Computed values

| formula | symmetry | system | functional | result |
|---|---|---|---|---|
| Bi$_2$FeScO$_6$ | P4/mmm | lattice fixed to that of Bi$_2$FeAlO$_6$ | PBEsol+SOC | D(E) averaged from about 0.2 eV below to about 0.2 eV above E$_F$ 0.430 states/eV per atom; largest local spin magnetic moment μ$_{spin}$ 1.289 μB; maximum absolute local orbital moment 0.096 μB |
| InAlNAs | R3m | - | GGA-PBEsol | D(E) averaged from about 0.2 eV below to about 0.2 eV above E$_F$ 0.126 states/eV per atom |